Calculated properties

the gas-phase dissociative electron attachment e⁻ + MoCl3(NEt2) → MoCl3⁻ + NEt2 was studied in r²SCAN-D4//ωB97X-D3(BJ) (remark: not checked against measurements), where its thermodynamic threshold (T = 0 K) equals 0.58 eV.
An O atom (bonded to 1 In and 2 Ga; 2.73 Å from the defect) at an O vacancy holding two H (charge +2; as one H on metal and a hydroxyl; the missing O was bonded to 1 In and 2 Ga; nearest metals Ga at 1.8 Å, Ga at 1.9 Å, In at 2.4 Å, Ga at 3.4 Å and In at 3.8 Å) in amorphous In-Ga-O with In:Ga = 1:1 was studied in r²SCAN (remark: such values missed their lab check; a learned potential made the glass), where its C_Q(¹⁷O) equals 4.18 MHz and its quadrupole asymmetry parameter η equals 0.56.